Simulation summary

Compound	Case	Theory	Remark	Result
cyclo-CCHCHCHCHCH adsorbed on Rh(111)	-	RPBE//rev-vdW-DF2	the same calculation in rev-vdW-DF2 missed its lab check	ΔE_f [CH4(g)/H2(g) reference] 7.46 eV
Zn(C2H5) adsorbed on Ru(0001)	-	rev-vdW-DF2	this method missed its lab check	formation energy, ΔE_form, using solid Zn, CH4 gas and H2 gas as references 0.63 eV
Si_C near the interface of SiO2 with the polar (0001) and (000-1) faces of 4H-SiC	0.4 Å into the 4H-SiC from interface 2, the C face, (000-1), of 4H-SiC against SiO2, at a site bonded to 4 Si, Fermi level at the VBM of 4H-SiC, against Si and graphite	r²SCAN	one site in one model; includes a wider rearrangement of the stack; not checked against measurements	formation energy (q = +2) 4.87 eV
CH2 on CH3/Mo(110) at a precoverage of 5.3 CH3/nm²	1.12 nm² cell	optB88-vdW//rev-vdW-DF2	the same calculation in rev-vdW-DF2 missed its lab check on clean surfaces; the layer rearranges into a higher form than its reference, and a lower one may exist	ΔE_f [CH4(g)/H2(g) reference] 0.62 eV; E_ads − E_ads(clean surface), positive if weaker 0.32 eV
interstitial O in amorphous Ga-Zn-O with an Ga/Zn atomic ratio of 1/5	at a site where it rests at charge 0 as a peroxide ion, with O bonded to Zn at 2.01 Å, Zn at 2.05 Å, Zn at 2.08 Å, and O bonded to Zn at 2.00 Å, Zn at 2.14 Å, Fermi level at the conduction band minimum, against ½O2	HISS	a learned potential made the glass; not checked against measurements, and a related check on crystals missed; a single hole may be bound too weakly; one site in one model; a lower form of another sort isn't counted	defect formation energy, q = -1 -0.13 eV
Ta(CH3O)2(NH3)/ε-TaN(10-11) (N-terminated surface)	-	rev-vdW-DF2	this method missed its lab check	E_form (ref. Ta(s), CH4(g), H2O(g), NH3(g), H2(g)) -2.23 eV
Hf(NH2)Cl3 adsorbed on Hf/N-terminated HfN(100)	-	rev-vdW-DF2	this method missed its lab check; the program warned about an electronic state	formation energy taking Hf(s), HCl(g), NH3(g) and H2(g) as the reference states -9.17 eV
AlH(CH3O) on Al-terminated Al3Ta(110)	-	RPBE//rev-vdW-DF2	the same calculation in rev-vdW-DF2 missed its lab check	formation energy taking Al(s), CH4(g), H2O(g) and H2(g) as the reference states 0.10 eV
substitutional F at the O site in low-density amorphous InGaZnO4 (ρ = 5.53 g/cm³)	at an O site originally bonded to Ga at 1.83 Å, Zn at 1.98 Å, In at 2.16 Å, Zn at 2.49 Å, Fermi level at the conduction band minimum, against ½F2 and ½O2	HSE	a learned potential made the glass; not checked against measurements; one site in one model; in a larger cell the conduction band may take its electrons	defect formation energy, q = -1 0.65 eV
cyclo[CCHCHCHCHCH] adsorbed on Si-terminated TiSi(210) (axes b < c < a)	-	r2SCAN+rVV10//rev-vdW-DF2	the same calculation in rev-vdW-DF2 missed its lab check	ΔE_f [CH4(g)/H2(g) reference] 6.99 eV
oxygen interstitial defect in amorphous In-Ga-Zn oxide of metal composition In:Ga:Zn = 5:1:3	at a site where it rests at charge 0 as a peroxide ion, with O bonded to Zn at 2.02 Å, Zn at 2.03 Å, In at 2.40 Å, and O bonded to In at 2.13 Å, In at 2.14 Å, Fermi level at the conduction band minimum, against ½O2	r²SCAN	a learned potential made the glass; not checked against measurements, and a related check on crystals missed; one site in one model; includes a lasting rearrangement of the glass	defect formation energy, q = -2 -0.37 eV
Mo((CH3)3CN)2 adsorbed on Si-terminated tetragonal MoSi2(112)	-	r2SCAN+rVV10//rev-vdW-DF2	the same calculation in rev-vdW-DF2 missed its lab check	formation energy taking Mo(s), CH4(g), NH3(g) and H2(g) as the reference states 4.52 eV
interstitial O2 molecule in amorphous In-Ga-Zn oxide (In:Ga:Zn = 1:3:6)	at a site beside a void where it rests at charge 0 as a triplet O2 molecule, with O bonded to no metal, and O bonded to no metal, Fermi level at the conduction band minimum, against O2 gas	HISS	a learned potential made the glass; not checked against measurements, and a related check on crystals missed; without dispersion; one site in one model	defect formation energy, q = 0 0.08 eV; defect formation energy, q = -1 -1.02 eV; defect formation energy, q = -2 -2.00 eV
CHCHCHCHCCHC adsorbed on Ni(111)	-	rev-vdW-DF2	this method missed its lab check	ΔE_f [CH4(g)/H2(g) reference] 7.45 eV
an interstitial N2 molecule in amorphous In-Zn oxide (In:Zn = 5:1)	at a site beside a void where it rests at charge 0 as an N2 molecule, with N bonded to no metal, and N bonded to no metal, Fermi level at the conduction band minimum, against N2 gas	r²SCAN	a learned potential made the glass; not checked against measurements; without dispersion; one site in one model	defect formation energy, q = 0 1.26 eV
CHC on Co/Si-terminated CoSi2(110)	-	rev-vdW-DF2	this method missed its lab check	ΔE_f [CH4(g)/H2(g) reference] 3.12 eV
F on O's site in amorphous In-Ga-Zn oxide (In:Ga:Zn = 1:1:4)	at an O site originally bonded to Ga at 1.85 Å, Ga at 1.85 Å, Zn at 1.92 Å, Fermi level at the conduction band minimum, against ½F2 and ½O2	HSE	a learned potential made the glass; not checked against measurements; one site in one model; the ion has left its site, so it's more like an interstitial near a neutral vacancy; includes a lasting rearrangement of the glass	defect formation energy, q = -1 0.73 eV
CH3CNCH3 on Al/Rh-terminated RhAl(110)	-	optB88-vdW//rev-vdW-DF2	the same calculation in rev-vdW-DF2 missed its lab check	formation energy w.r.t. CH4(g) + NH3(g) + H2(g) 2.30 eV
Ir(211) with adsorbed CCHCHCCCO	-	RPBE//rev-vdW-DF2	the same calculation in rev-vdW-DF2 missed its lab check	formation energy w.r.t. CH4(g) + H2O(g) + H2(g) 9.03 eV
O-vacancy defect near the interface of an amorphous Al2O3 film on amorphous InGaZn4O7	1.9 Å into the amorphous Al2O3 from interface 1, at a site bonded to 4 Al, Fermi level at the VBM of amorphous InGaZn4O7, against O2 molecules	HSE	one site in one model; not converged with the cell's size; a lower structure may be missing; not checked against measurements	formation energy (q = +2) -1.95 eV
TiCl2 on Si-precovered (13.2 nm⁻²), Si-terminated C54-TiSi2(111)	1.36 nm² cell	r2SCAN+rVV10//rev-vdW-DF2	the same calculation in rev-vdW-DF2 missed its lab check on clean surfaces; the search may have missed a lower arrangement of the layer	formation energy, ΔE_form, using solid Ti, HCl gas and H2 gas as references -4.15 eV
chlorine incorporated in place of oxygen in an amorphous oxide of In, Ga and Zn in the atomic ratio 2:1:2	mean over sites, Fermi level at the conduction band minimum, against ½Cl2 and ½O2	HISS	a learned potential made the glass; not checked against measurements	defect formation energy, q = +1 2.40 eV
interstitial O2 molecule in amorphous In-Ga-Zn oxide (In:Ga:Zn = 10:1:1)	at a site beside a void where it rests at charge 0 as a triplet O2 molecule, with O bonded to In at 2.61 Å, and O bonded to Zn at 2.40 Å, Fermi level at the conduction band minimum, against O2 gas	HSE06 (relaxed in HSE06)	a learned potential made the glass; not checked against measurements, and a related check on crystals missed; without dispersion; one site in one model	defect formation energy, q = 0 1.69 eV; defect formation energy, q = -1 1.07 eV; defect formation energy, q = -2 0.66 eV
Mo2N(001) slab (β phase, Mo/N termination) with Mo(NH)F2 adsorbed	-	RPBE//rev-vdW-DF2	the same calculation in rev-vdW-DF2 missed its lab check	formation energy taking Mo(s), HF(g), NH3(g) and H2(g) as the reference states -1.86 eV
CHCHCHCHCCH on N/Ti-terminated TiN(100)	-	RPBE//rev-vdW-DF2	the same calculation in rev-vdW-DF2 missed its lab check	ΔE_f [CH4(g)/H2(g) reference] 10.51 eV
nitrogen substituting for oxygen in amorphous gallium zinc oxide with Ga:Zn = 1:2	at an O site originally bonded to Ga at 1.89 Å, Zn at 1.96 Å, Zn at 2.01 Å, Zn at 2.02 Å, Fermi level at the conduction band minimum, against ½N2 and ½O2	HISS	a learned potential made the glass; not checked against measurements, and a related check on crystals missed; one site in one model	defect formation energy, q = +1 5.97 eV; defect formation energy, q = -1 3.54 eV
CH2CCH adsorbate on PtSi(011) with Si termination, indexed with axes b < a < c	-	rev-vdW-DF2	this method missed its lab check	ΔE_f [CH4(g)/H2(g) reference] 3.60 eV
interstitial Cl in amorphous In-Zn-O with an In/Zn atomic ratio of 1/5	at a site where it rests at charge -1 as a chloride ion, with Cl bonded to Zn at 2.44 Å, Zn at 2.59 Å, In at 2.72 Å, Zn at 2.78 Å, Fermi level at the conduction band minimum, against ½Cl2	DD-PBE0	a learned potential made the glass; not checked against measurements; one site in one model	defect formation energy, q = -1 -0.45 eV
interstitial O2 in amorphous In-Ga-O (In:Ga = 1:1)	at a site beside a void where it rests at charge 0 as a triplet O2 molecule, with O bonded to no metal, and O bonded to In at 2.44 Å, Fermi level at the conduction band minimum, against O2 gas	HSE06 (relaxed in HSE06)	a learned potential made the glass; not checked against measurements, and a related check on crystals missed; without dispersion; one site in one model	defect formation energy, q = 0 1.30 eV; defect formation energy, q = -1 0.16 eV; defect formation energy, q = -2 -0.39 eV
Co(CO)(NO) on Co/Si-terminated CoSi(100)	-	r2SCAN+rVV10//rev-vdW-DF2	the same calculation in rev-vdW-DF2 missed its lab check; the slab's lower magnetic state isn't used	E_form (ref. Co(s), CH4(g), H2O(g), NH3(g), H2(g)) 3.48 eV
atomic P adsorbed on Al/Ni-terminated NiAl(110)	-	RPBE//rev-vdW-DF2	the same calculation in rev-vdW-DF2 missed its lab check	ΔE_f [PH3(g)/H2(g) reference] -0.68 eV
interstitial N2 in amorphous In-Zn-O (In:Zn = 1:2)	at a site beside a void where it rests at charge 0 as an N2 molecule, with N bonded to In at 2.40 Å, and N bonded to Zn at 2.35 Å, Fermi level at the conduction band minimum, against N2 gas	DD-PBE0	a learned potential made the glass; not checked against measurements; without dispersion; one site in one model	defect formation energy, q = 0 1.62 eV